NaLa20Ag3S32(102) in I-4, No. 82 | r2SCAN meta-GGA | specific surface energy 0.7 J m⁻²
Mg4Hg11CoS16 in I-42m, (001) surface | r2SCAN+rVV10 | specific surface energy 0.5 J m⁻²
ordered NiGe0.75Si0.25(102) in P21/m, No. 11, non-spin-polarized | r2SCAN meta-GGA | specific surface energy 1.6 J m⁻²
ThUC2(10-14) in R-3m, No. 166 | r2SCAN meta-GGA | specific surface energy 1.1 J m⁻²
C15 TaV2 in Fd-3m, (311) surface | r2SCAN meta-GGA | specific surface energy 2.9 J m⁻²
MnP-type iridium monosilicide(011) in Pnma, No. 62 | r2SCAN+rVV10 | specific surface energy 2.0 J m⁻²
Ca2In in Pnma, (101) surface | r2SCAN meta-GGA | specific surface energy 0.7 J m⁻²
Gd4Co3Ga16(001) in P4/mmm, No. 123 | r2SCAN meta-GGA | specific surface energy 1.1 J m⁻²
Ni3B (trinickel boride) in Pnma, No. 62, (110) facet, non-spin-polarized | DFT-LDA | specific surface energy 2.9 J m⁻²
TaNb2Be9(0001) in R-3m, No. 166 | r2SCAN meta-GGA | specific surface energy 2.8 J m⁻²
N3S3F3 (trithiazyl trifluoride) in R-3, No. 148, (11-20) facet | r2SCAN+rVV10 | specific surface energy 0.1 J m⁻²
BaCaGdNbO6(001) in P222, No. 16 | r2SCAN meta-GGA | specific surface energy 1.0 J m⁻²
NbPt2(013) in Immm, No. 71 | r2SCAN meta-GGA | specific surface energy 2.3 J m⁻²
PbZrF6 (lead hexafluorozirconate) in Cmme, No. 67, (201) facet | r2SCAN meta-GGA | specific surface energy 0.4 J m⁻²
Zr5Al3N(0001) in P63/mcm, No. 193 | r2SCAN meta-GGA | specific surface energy 1.9 J m⁻²
Pd5InP(111) in P4/mmm, No. 123 | r2SCAN meta-GGA | specific surface energy 1.5 J m⁻²
ZrTiInN in P-3m1, (10-10) surface | r2SCAN meta-GGA | specific surface energy 1.4 J m⁻²
Mn3ZnN antiperovskite(100) | r2SCAN meta-GGA | specific surface energy 1.3 J m⁻²
MgIn2GeN4(110) in Pc, No. 7 | r2SCAN+rVV10 (remark: may be polar) | specific surface energy 1.8 J m⁻²
orthorhombic lanthanum yttrium oxide(110) in Pnma, No. 62 | r2SCAN meta-GGA | specific surface energy 1.3 J m⁻²
TaIr2Zn(112) in I4/mmm, No. 139 | r2SCAN meta-GGA | specific surface energy 2.3 J m⁻²
Ca5Ga2As6(010) in Pbam, No. 55 | r2SCAN meta-GGA | specific surface energy 0.8 J m⁻²
Cu2O (copper(I) oxide) in Pn-3m, No. 224, (221) facet | r2SCAN meta-GGA | specific surface energy 0.9 J m⁻²
Ca2BiF2(101) in I4/mmm, No. 139 | r2SCAN meta-GGA | specific surface energy 0.5 J m⁻²